1. PdPtSi2S6 in Cm: HSE06 (remark: doubtful: it includes the strain energy of another functional's geometry) energy of mixing from PdSiS3 and PtSiS3 in the C2/m structure -0.884 meV/atom